First-principles data

r2SCAN+D3(BJ)-ATM predicts that a neutral vacant indium site (Va_{In}) (site 5 of 7) in In7N2PAs4 (Imm2, no. 44) (supercell size: 28 atoms, reference: pure elements) has an E_f of 3.87 eV.
r2SCAN predicts that neutral lithium at an interstitial site (Li_{i}) in RbKAgP (P21/m, no. 11) (supercell size: 32 atoms, reference: pure elements) (remark: doubtful) has an E_f of 1.50 eV.
PET-OMAD-S (machine-learned potential) gives a neutral vacant zinc site (Va_{Zn}) (next to 4 Nb and 8 Zn) in ZrNbZn6 (P4/mmm, no. 123) (supercell size: 32 atoms, reference: pure elements) an E_f of 2.22 eV.
PBEsol gives neutral tin on the zinc site (Sn_{Zn}) in CsKZnSn (P21/m, no. 11) (supercell size: 32 atoms, reference: pure elements) an E_f of 0.13 eV.
MACE-MPA-0 (machine-learned potential) predicts that a neutral vacant aluminum site (Va_{Al}) (site 2 of 5) in GaAl5N5P (Cm, no. 8) (supercell size: 36 atoms, reference: pure elements) has an E_f of 2.35 eV.
LDA gives a neutral Sn interstitial in Pb5Sn3SSe7 (Pm) (32-atom cell, from the pure elements) (remark: doubtful: it includes the strain energy of another functional's geometry) an E_f of 1.38 eV.
PBEsol predicts that a neutral vacant silicon site (Va_{Si}) (next to 2 Ge and 2 Si) in ordered Si0.5Ge0.5 (P21/m, no. 11) (Ge-rich environment, 48 atoms per supercell) has an E_f of 2.26 eV.
r2SCAN+rVV10 predicts that a neutral vacant barium site (Va_{Ba}) in BaFeRhP2 (I-4m2, no. 119) (supercell size: 25 atoms, reference: pure elements) (remark: doubtful: it includes the strain energy of another functional's geometry) has an E_f of 3.03 eV.
r2SCAN+D3(BJ)-ATM gives a neutral N interstitial in BaAuZnIn (R3m) (32-atom cell, from the pure elements) an E_f of -0.67 eV.
r2SCAN predicts that a neutral vacant lithium site (Va_{Li}) in NaLiSiH6 (P312, no. 149) (supercell size: 72 atoms, reference: pure elements) has an E_f of 3.70 eV.
PBEsol predicts that a neutral vacant chromium site (Va_{Cr}) in KFeCr2O8 (C2/m, no. 12) (supercell size: 36 atoms, reference: pure elements) (remark: not the ground state) has an E_f of 8.40 eV.
MS1 predicts that a neutral vacant yttrium site (Va_{Y}) (14-fold site) in Y3RhZn2 (P4/mmm, no. 123) (supercell size: 24 atoms, reference: pure elements) (remark: doubtful: it includes the strain energy of another functional's geometry) has an E_f of 2.45 eV.
PBEsol predicts that neutral hydrogen at an interstitial site (H_{i}) in ordered In0.8Al0.2P0.4Sb0.6 (P1, no. 1) (supercell size: 30 atoms, reference: pure elements) has an E_f of 0.82 eV.
HSE06 predicts that a neutral vacant selenium site (Va_{Se}) in Hf6FeSe2 (P31m, no. 157) (supercell size: 27 atoms, reference: pure elements) (remark: doubtful: it includes the strain energy of another functional's geometry) has an E_f of 4.43 eV.
HSE06 predicts that a neutral vacant oxygen site (Va_{O}) (5-fold site) in Ca2PtO4 (Cmmm, no. 65) (supercell size: 28 atoms, reference: pure elements) (remark: doubtful: it includes the strain energy of another functional's geometry) has an E_f of 3.59 eV.
PET-OMAD-S (machine-learned potential) gives a neutral Se vacancy (site 1 of 3) in Zn2SSe (Cm) (36-atom cell, from the pure elements) an E_f of 3.35 eV.
r2SCAN gives neutral scandium on the titanium site (Sc_{Ti}) in Ba3ScTi2O9 (P-3m1, no. 164) (supercell size: 30 atoms, reference: pure elements) (remark: doubtful: it includes the strain energy of another functional's geometry) an E_f of 2.05 eV.
HSE06 gives a neutral vacant calcium site (Va_{Ca}) (4-fold site) in Sr2Ca3Zn2 (P-1, no. 2) (supercell size: 35 atoms, reference: pure elements) (remark: doubtful: it includes the strain energy of another functional's geometry) an E_f of 1.08 eV.
PBEsol gives neutral hydrogen at an interstitial site (H_{i}) in calcium gallate (Fd-3m, no. 227) (supercell size: 28 atoms, reference: pure elements) (remark: doubtful: the cells may differ in a second way, such as a distortion that only some of them made, so their differences needn't come from the stated change) an E_f of 1.74 eV.
mBEEF gives a neutral vacant palladium site (Va_{Pd}) (next to 1 Au, 8 Pd and 3 Pt) in PtPd6Au2 (C2/m, no. 12) (supercell size: 36 atoms, reference: pure elements) (remark: doubtful: it includes the strain energy of another functional's geometry) an E_f of 1.11 eV.
MACE-MPA-0 (machine-learned potential) gives a neutral Ni vacancy (site 1 of 3) in RhNi3Ge4 (Pm) (32-atom cell, from the pure elements) an E_f of 1.20 eV.
PBEsol+D3(BJ) gives a neutral vacant gallium site (Va_{Ga}) (site 1 of 6) in InGa6P2As5 (Cm, no. 8) (supercell size: 28 atoms, reference: pure elements) (remark: doubtful: it includes the strain energy of another functional's geometry) an E_f of 3.67 eV.
SevenNet-l3i5 (machine-learned potential) predicts that neutral germanium on the silicon site (Ge_{Si}) (4-fold site) in ordered LaNi2Ge0.5Si1.5 (P-4m2, no. 115) (supercell size: 30 atoms, reference: pure elements) has an E_f of 0.14 eV.
PET-OMat-S (machine-learned potential) gives a neutral vacant selenium site (Va_{Se}) (site 1 of 3) in TaW3S5Se3 (P1, no. 1) (supercell size: 24 atoms, reference: pure elements) (remark: doubtful: it includes the strain energy of another functional's geometry) an E_f of 2.95 eV.